Q: What does r2SCAN+rVV10 give for a full inhibitor layer of hexanethiol (bound by HexSH + OH* → C6H13S* + H2O) on a-HfO2 (6.7 OH/nm²) (1.19 nm² cell, 4.2 molecules per nm²) (remark: one patch of a glass that a learned potential made; the full layer is unfavourable at 200 °C and 100 Pa)?
A: The HOMO level of the slab relative to vacuum is -5.34 eV and the conduction-band edge of the slab with respect to the vacuum level is -1.97 eV.

Q: What does r2SCAN+rVV10 give for the etch step (*Si)2(*SiH)SiH + H2O2(g) → (*Si)2SiH(OH) + *SiH(OH) (H2O2 breaking the Si-Si dimer bond; biaxially strained by +2%) on hydrogen-passivated Si(100)-2×1 surface with one hydrogen atom on each dimer atom (1.23 nm² cell) (remark: its k-points omit Γ, so the gap may be too wide)?
A: The slab HOMO energy vs. vacuum before the reaction step is -5.44 eV, the slab conduction band minimum (CBM) including surface states, relative to vacuum, before reaction is -3.79 eV, the E_HOMO − E_vac of the slab (after the step, any gaseous product desorbed) is -5.31 eV and the vacuum-aligned lowest unoccupied level of the product slab, free of gaseous products is -3.68 eV.

Q: What does r2SCAN+rVV10 give for the etch step (*O)SiF3 + HF(g) + HF(g) → *OH + HF(g) + SiF4(g) (HF breaking the last Si-O back bond, with a second HF as the proton's relay; once the site has reacted with 2 HF) on F/α-cristobalite SiO2(101) at a coverage of 4.9 nm⁻² (1.63 nm² cell)?
A: The E_HOMO − E_vac of the slab (after the step, any gaseous product desorbed) is -9.10 eV, the vacuum-aligned lowest unoccupied level of the product slab, free of gaseous products is -2.32 eV and the dipole moment change Δμ_z per cell (z pointing out of the surface, after minus before the step, any volatile product removed) is -0.04 e Å.

Q: What does r2SCAN+rVV10 give for the etch step (*N)3Si(OH) + H2O(g) → (*N)2Si(OH)2 + *NH (H2O breaking the Si-N back bond, with a neighbouring group of the surface as the proton's relay) on amorphous Si3N4 substrate covered with NH2 at 4.3 per nm² and NH at 4.3 per nm² (at the Si that starts bonded to O at 1.65, N at 1.74, N at 1.75 and N at 1.77 Å, whose 1.75 Å bond breaks, 1.16 nm² cell) (remark: one patch of a glass that a learned potential made; one site of one small amorphous model; the surface is metastable, as it has a lower form)?
A: The slab HOMO energy vs. vacuum before the reaction step is -4.68 eV and the slab conduction band minimum (CBM) including surface states, relative to vacuum, before reaction is -0.86 eV.

Q: What does HSE06//r2SCAN+rVV10 give for germanium (100) surface, initially bare with p(2×2) buckled dimers, with 6.3 × 10¹⁴ Cl atoms/cm² adsorbed (1.28 nm² cell) (remark: r2SCAN+rVV10 missed its lab check on level shifts)?
A: The slab VBM vs. vacuum is -6.66 eV and the E_CBM − E_vac of the slab is -4.92 eV.

Task: estimate the r2SCAN+rVV10 result for the etch step (*Si)SiF3 + HF(g) → *SiH + SiF4(g) (HF breaking the last Si-Si back bond; once the site has reacted with 2 HF) on Si0.5Ge0.5(100)-(2×1), with one H on each dimer atom (at the Si that starts bonded to F at 1.58, F at 1.59, F at 1.59 and Si at 2.33 Å, whose 2.33 Å bond breaks, 1.22 nm² cell) (remark: its k-points omit Γ, so the gap may be too wide; one random arrangement of the alloy).
Answer: slab HOMO energy vs. vacuum before the reaction step -5.35 eV and slab conduction band minimum (CBM) including surface states, relative to vacuum, before reaction -3.55 eV